With r2SCAN, we obtain for a neutral vacant Zr site (next to 5 Te and 8 Zr) in monoclinic Zr2Te [#12] (36-atom simulation cell, Zr-rich chemical potentials) a formation energy E_f of 1.46 eV. Calculations on orthorhombic HfZr2Ru3Co3Al3 [#44] with r2SCAN+rVV10 yield a cell volume per atom of 14.3 Å3/atom. Calculations on tetragonal ordered Ga0.8Al0.2P0.8As0.2 [#119] with r2SCAN yield a cell volume per atom of 20.8 Å3/atom. With r2SCAN+SOC, we obtain for Al on the Si site (site 1 of 4) in orthorhombic Si2CGe [#26] (1/16 substitution) a near-Fermi-level density of states (DOS, window half-width ≈ 0.4 eV) of 0.098 states/eV per atom.